formula  symmetry  functional  result
Y5Sc3As2P6  R-3m  r2SCAN  a 7.910 Å; unit-cell parameter c 19.36 Å; ρ 4.346 g/cm^3; average nearest-neighbour interatomic distance 2.769 Å
β-MoNi4  -  PBEsol  electronic DOS in a window of about ±0.2 eV centered on the Fermi energy 1.024 states/eV per atom